Calculated properties

At the dielectric-dependent r2SCAN hybrid on r2SCAN geometries level, Te_Ge at the perfect screw dislocation in Ge (space group Fd-3m) (Burgers vector 1/2⟨110⟩, line along ⟨110⟩, core structure: glide set, reconstructed with a double period, one defect per 16.1 Å of line) (remark: the same calculation in r2SCAN missed its lab check in Si; the clean core has a lower form, which was corrected for; an electronic state is unsure) shows an E_bind to the dislocation, positive when bound, EF at 48% of Eg from the valence band maximum, q_core = 0 and q_bulk = +2 of 1.08 eV.
At the r2SCAN with semicore states level, a Zn atom (bonded to 4 O at 1.93 to 2.05 Å) in amorphous In-Ga-Zn-O (In:Ga:Zn = 3:1:1) (quenched structure 7, no defects) (remark: such values missed their lab check; a learned potential made the glass) shows a ⁶⁷Zn NMR quadrupolar coupling parameter C_Q of -20.8 MHz.
At the LAK on r2SCAN geometries level, an O atom (bonded to 1 In, 1 Ga and 1 Zn; 3.10 Å from the defect) at an O vacancy holding one H (charge -1; as H on metal; the missing O was bonded to 2 In and 2 Zn; nearest metals Zn at 1.8 Å, Zn at 2.0 Å, In at 2.1 Å, In at 2.6 Å and Zn at 3.8 Å) in amorphous InGaZnO4 (remark: such values missed their lab check; a learned potential made the glass; it may ionize in a larger cell; metals trap two of the electrons, and in HSE06 such forms are almost never as stable as charge +1) shows a nuclear quadrupole coupling constant C_Q of ¹⁷O of 5.58 MHz.
According to DD-RSH-CAM, Hf on Mg's site in MgAl2O4 spinel (space group Fd-3m) (remark: spin-orbit coupling matters here, and is left out; less sure for a partly filled d or f shell; a charge may not be stable; the host's gap may be too wide) has an ε(+1/0) − Ev of 8.16 eV, an Ec − ε(+1/0) of 1.08 eV, an ε(0/-1) − Ev of 8.26 eV and an Ec − ε(0/-1) of 0.98 eV.
According to CCSD(T) with measured sublimation enthalpies and rev-vdW-DF2's formation energy of the solid, the reaction 2 Ni(CH2CHCH2)2(g) + 3 Al(CH3)3(g) → Ni2Al3(s) + 4 CH3CHCH2(g) + 13/4 C2H4(g) + 5/2 CH4(g) has a 298 K reaction enthalpy of -4.34 eV.
According to PBEsol, the band of the Si-O stretch of OH bonded to Si (2 modes per cell) at the reacting site after the step O-H* + MoO2Cl2 → O-MoO2Cl* + HCl on Si0.5Ge0.5(100) with every dimer's Si capped by OH and its Ge by H, the OH groups on alternate sides of the row (simulation cell of 1.2 nm²) (remark: one random arrangement of the alloy; the product may have lower forms) has an average interatomic distance in the bonds that stretch of 1.658 Å.
According to transition-state theory on PBEsol, one Hf adatom at the triangular-microfaceted B step of the Ru(0001) surface (remark: the same calculation in r2SCAN+rVV10 missed its lab check on barriers; the search for paths was incomplete; a saddle lies slightly off the traced path) has an intralayer hop rate per path on the terrace, 25 °C of 830000 s⁻¹, an intralayer hop rate per path on the terrace, 100 °C of 1.6e+07 s⁻¹, an intralayer hop rate per path on the terrace, 250 °C of 4.4e+08 s⁻¹ and an intralayer hop rate per path on the terrace, 400 °C of 2.8e+09 s⁻¹.
According to r2SCAN+rVV10, a 6-layer stack of BN in Ab Bc Ab Bc Ca Bc stacking (sites lettered from the bottom, anions in capitals) has an a (fixed at the monolayer value) of 2.498 Å, an electrostatic potential of the top vacuum region relative to the bottom one of 125.4 mV and an out-of-plane dipole moment per unit area P_2D (positive upward) of 1.11 pC/m.
At the HSE06 level, Rh on Zr's site in monoclinic ZrO2 (space group P21/c) (charge 0, spin 1/2, about C1 symmetry, nucleus: Zr with 7 O at 2.07 to 2.27 Å, 3.61 Å from the atom with the most spin) shows a site spin magnetisation (Voronoi-cell integration) of 0.002 electrons, a s-orbital spin population in the atom's PAW sphere of 0.001 electrons, an atomic p spin population ρp (PAW sphere) of 0.001 electrons and an integrated d spin density inside the atomic PAW sphere of 0.001 electrons.
At the r2SCAN level, interstitial O next to interstitial O in hexagonal La2O3 (space group P-3m1) (charge -2, at a 6-fold site of O, C1 symmetry, atom: the defect's O nearest to La, with 6 La and 6 O as neighbours) shows a largest eigenvalue of the on-site force-constant matrix (all other atoms held fixed) of 9.09 eV/Å², an on-site force constant along the intermediate principal axis (all other atoms fixed) of 8.45 eV/Å² and a self-force constant along the softest principal axis with the rest of the lattice frozen of 5.70 eV/Å².
According to harmonic transition-state theory on r2SCAN+rVV10//rev-vdW-DF2, AlCl3* → AlCl2* + Cl* over Al/Ni-terminated NiAl(110) carrying 2.4 dmap/nm² (1.64 nm² cell, dmap: 1-dimethylamino-2-propoxide) (remark: the same calculation in rev-vdW-DF2 missed its lab check on clean surfaces' barriers; the layer has a lower arrangement that the search missed; the saddle has no imaginary mode on a rigid slab; the layer rearranges into a higher form than its reference, and a lower one may exist; any barrier to entering the layer is left out; may be too fast, as any rise to the separated fragments isn't counted) has a log10 of the unblocked reaction probability per gas-surface encounter at 300 °C (no blocking by the layer) of 0.0.
According to a mean-field microkinetic model on rev-vdW-DF2 (worse than guessing on published processes), thermal ALD of HfSi on Si-terminated HfSi(210) (axes b < c < a) from HfBr4, then SiH2Cl2 (doses: 10 Pa for 2 s then 100 Pa for 10 s, with 5 s purges) (remark: this model missed its lab check; some by-products' volatility is assumed; no growth of HfSi; that may be false, as this functional puts deposition too far uphill) has a net growth per cycle (GPC) of Hf at 400 °C of 0.00 atoms/nm² and a net growth per cycle (GPC) of Si at 400 °C of 0.00 atoms/nm².
According to r2SCAN on HSE06 geometries, Al-site Ir (Ir_Al) in α-Al2O3 (charge +3, spin 3/2, about C3 symmetry, nucleus: O with 3 Al at 1.92 to 2.15 Å and 1 Ir at 1.94 Å, 1.94 Å from the atom with the most spin, mean of 3 alike) (remark: in a test radical the isotropic part was over 25% off the all-electron value) has an isotropic part of the ¹⁷O hyperfine tensor of -4.51 MHz and a ¹⁷O anisotropic HFCC A_aniso (A∥ = A_iso + 2A_aniso) of -3.75 MHz.
At the HSE06 at r2SCAN's lattice level, the F-B pair (F_i–B_C) in 4H-SiC (4H polytype, charge +1, Cs symmetry, local vibrational mode: the 2nd highest of 2, in a phonon gap) (remark: its lab check passed, but had no case like this) shows a harmonic frequency of 674 cm-1.
At the r2SCAN level, TiAl (space group P4/mmm) (L10 structure, in shear on (110) along [1-10], other stresses relaxed) (remark: run without spin, though a magnetic state lies lower at the highest stress) shows a deformation energy (21% strain in shear) of 94.2 meV/atom, a deformation energy (22.5% strain in shear) of 106.9 meV/atom, a deformation energy (24.5% strain in shear) of 123.1 meV/atom and a deformation energy (28% strain in shear) of 148.7 meV/atom.
According to LAK on r2SCAN geometries, an O atom (bonded to 4 In; 3.05 Å from the defect) at an O vacancy (charge 0; the missing O was bonded to 3 In and 1 Zn; nearest metals In at 2.0 Å, In at 2.2 Å, In at 2.5 Å, Zn at 3.3 Å and In at 3.5 Å) in amorphous ternary oxide containing indium and zinc in a mole ratio of 5 to 1 (remark: such values missed their lab check; a learned potential made the glass; it may ionize in a larger cell) has a nuclear quadrupole coupling constant C_Q of ¹⁷O of 1.90 MHz.
At the HSE06 level, Li on Ga's site next to S on O's site in beta-Ga2O3 (space group C2/m) (in its lowest form at each charge) (remark: not checked against measurements) shows a relaxation volume of the defect with charge 0 of 8.1 Å³, a biaxial strain coefficient of the formation energy, (001) plane, tensile strain positive, charge state q = 0 of -89 meV/% and a formation energy change per unit tensile strain under [100] uniaxial stress, defect charge 0 of -55 meV/%.
At the HSE06 level, a vacancy of Ga next to interstitial H in zinc-blende GaAs (space group F-43m) (net spin 2 μB at charge 0 and 1 μB at charge -1) (remark: the spin is unsure; from an extrapolated curve; such values missed their lab check) shows an E_rel (q = 0, from the q = -1 geometry) of 0.15 eV and a Huang–Rhys S of the final charge state 0 after a vertical transition at the geometry of charge state -1 of 13.
According to r2SCAN ΔSCF, an O atom (of a hydroxyl; neighbours In at 2.19 Å (which has 5 O), In at 2.21 Å (6 O); H at 0.972 Å; 0.97 Å from the defect) at interstitial H (charge +1; as a hydroxyl; nearest metals In at 2.4 Å, In at 2.6 Å, Ga at 2.8 Å, In at 2.8 Å and In at 3.0 Å) in amorphous ternary oxide containing indium and gallium in a mole ratio of 3 to 1 (remark: a learned potential made the glass; includes a lasting rearrangement of the glass; without the cell's charged background, about 0.2 eV higher per unit of positive charge) has a core-electron binding energy shift ΔCEBE of O 1s from the O mean in the defect-free film of 1.32 eV.
At the RPBE ΔSCF on r2SCAN+rVV10 geometries level, a C atom (in CO; bonded to O, and to Al of the surface) of the adsorbed product of the step CCTBA → CO* + C11H10Co2O5* (CCTBA dissociates at its Co-C bond) on Al(111) (clean surface) (adsorption density 0.91 nm⁻²) (remark: its lab check passed, but had no case like this; the product may have lower forms) shows a C 1s core-level binding energy relative to EF (calibrated against one experimental peak) of 285.56 eV.
According to r2SCAN, the 15 O atoms (those within 4 Å of the defect) at an O vacancy holding one H (charge -1; as H on metal; the missing O was bonded to 2 Ga; nearest metals Ga at 1.4 Å, Ga at 1.7 Å, Ga at 2.6 Å, In at 2.9 Å and In at 3.5 Å) in amorphous ternary oxide containing indium and gallium in a mole ratio of 1 to 2 (remark: not checked against measurements; a learned potential made the glass; metals trap two of the electrons, and in HSE06 such forms are almost never as stable as charge +1; without the cell's charged background, about 0.2 eV higher per unit of positive charge) has a mean O 1s ΔBE (initial state, same atoms, defective minus defect-free) of -0.14 eV.
According to TASK, interstitial O atom in the vicinity of the a-Al2O3/a-InGa3Zn2O8 interface (located 0.8 Å inside the amorphous InGa3Zn2O8 layer from interface 1, coordinated by 1 O + 1 Zn at charge +1 and by 1 Al + 1 Ga + 1 Zn at charge -2) (remark: one site in one model; shallow levels aren't counted; includes a wider rearrangement of the stack; the defect moves or rebonds away from this site; its depth differs with its charge) has a stable charge state at the VBM of amorphous InGa3Zn2O8 of 1 e and a stable charge state at the CBM of amorphous InGa3Zn2O8 of -2 e.
At the r2SCAN molecular dynamics level, the recoil ejection of N from the surface of β-Si3N4(0001) with 6.0 NH2 and 6.0 NH per nm² (kick along the outward normal to the N atom, which has 3 N-Si bonds to the surface and lies 2.10 Å below the highest atom, 1.50 nm² cell at 0 K, one trajectory after a recoil of 13.11 eV, the departing fragment being the kicked atoms with any ligands that hung on them, less any that have broken away) shows a peak force opposing the fragment's departure of 9.30 eV/Å and an upward displacement of the departing fragment at the peak retarding force of 1.16 Å.
According to PBE0-D3(BJ) on r2SCAN+rVV10 geometries, the reaction Si-O + H2S → Si-SH + H-O of one molecule with one Si-O bond in borophosphosilicate glass with three B and two P to 14 Si (modelled as Si28B6P4O75) (at one 1.6 Å bond picked for a low product, with the attacked Si bonded to 4 O, and the leaving O to 1 B and 1 Si at an angle of 140° to the bond) (remark: the glass is a bond-switching model) has a calculated zone-center band gap of the bare supercell before adding the molecule of 7.63 eV, a calculated zone-centre energy gap of the cell before the neighbouring molecule reacts of 6.28 eV, a calculated Γ-point band gap of the cell at the transition state of 6.55 eV and a calculated product-state energy gap of the cell at the Gamma point of 6.89 eV.
At the r2SCAN level, an O atom (bonded to 2 In, 1 Ga and 1 Zn; 3.03 Å from the defect) at interstitial H (charge -1; as H on metal; nearest metals In at 1.8 Å, In at 2.1 Å, Zn at 3.0 Å, In at 3.1 Å and In at 3.4 Å) in amorphous In-Ga-Zn oxide (In:Ga:Zn = 4:1:1) (remark: such values missed their lab check; a learned potential made the glass; usually not the lowest form at this charge) shows a nuclear quadrupole coupling constant C_Q of ¹⁷O of 3.58 MHz and a ηQ of 0.62.
According to r2SCAN on HSE06 geometries, Ga-site Ir (Ir_Ga) in hexagonal GaN (charge -1, spin 3/2, about C3v symmetry, nucleus: Ga with 4 N at 1.90 to 1.96 Å, 3.19 Å from the atom with the most spin, mean of 6 alike) (remark: the isotropic part lacks core polarization; in a test radical the isotropic part was over 25% off the all-electron value) has an A_iso(⁶⁹Ga) of -1.88 MHz and a b(⁶⁹Ga) (axial hf term, A∥ = a + 2b) of 0.70 MHz.
At the LAK ΔSCF on r2SCAN geometries level, an In atom (with a share of the trapped electrons; neighbours O at 2.08, 2.15 and 2.16 Å; nearest metal In at 2.83 Å; 4.87 Å from the defect) at interstitial H (charge -1; as a hydroxyl; nearest metals Zn at 2.4 Å, In at 2.7 Å, In at 2.8 Å, In at 2.8 Å and Ga at 3.4 Å) in amorphous In-Ga-Zn-O (In:Ga:Zn = 4:2:3) (remark: not checked against measurements; a learned potential made the glass; it may ionize in a larger cell; metals trap two of the electrons, and in HSE06 such forms are almost never as stable as charge +1; includes a lasting rearrangement of the glass; without the cell's charged background, about 0.2 eV higher per unit of positive charge) shows a core-electron binding energy shift ΔCEBE of In 3d from the In mean in the defect-free film of -0.50 eV.
According to r2SCAN on HSE06 geometries, Rh on a lattice site (Rh_C) in cubic diamond (C) (charge 0, spin 1/2, about C3v symmetry, nucleus: Rh with 12 C at 1.83 to 2.57 Å, part of the defect, 1.83 Å from the atom with the most spin) (remark: transition-metal guests' couplings missed their lab check; the orbital term is left out, and may be large) has an A_iso(¹⁰³Rh) of -4.92 MHz and an anisotropic ¹⁰³Rh hyperfine constant b (A∥ = a + 2b) of -34.0 MHz.
According to scalar-relativistic CCSD(T), a neutral Ta atom interacting with a neutral Hg atom in vacuum (lowest state identified, atoms colliding head-on, vs. initial relative kinetic energy) (remark: not checked against measurements) has a r_min at 300 eV of 1.014 Å.
According to PBEsol, the band of the bend of GeH bonded to three Si (2 modes per cell) at the reacting site after the step Cl* + H* → HCl(g) (with one atom from each of two neighbouring top atoms that aren't dimerised (SiH-Cl and GeH-H); each site atom also has an outer H) on (001) face of silicon (2×1 structure, rest of the surface covered with H) (simulation cell of 2.4 nm²) (remark: not checked against measurements; the product may have lower forms) has an IR intensity per cell from the dynamic dipole normal to the surface of 0.2 km/mol.
At the r2SCAN level, Re migration by the vacancy mechanism in NbN (space group P-6m2) (on Nb's site, paired with a vacancy of Nb) (remark: not checked against measurements) shows a solute–vacancy binding energy (positive = attractive) of 0.16 eV.
According to r2SCAN, an unsupported nanowire of diameter 1.25 nm with its axis along [0001], made of Al3Pt2 (space group P-3m1) (longitudinal transport at 300 K, one 40-atom Al24Pt16 unit per period, from projections onto atom-centered spheres) has a relative contribution of under-coordinated atoms to the ballistic conductance of 68.0 %.